| Formula | Symmetry | Functional | Mixing energy relative to MgCdSnS3 and MgCdSnSe3 in the P3m1 structure [meV atom⁻¹] |
|---|---|---|---|
| CdMgS2SeSn | #8 | HSE06 | 5.545 |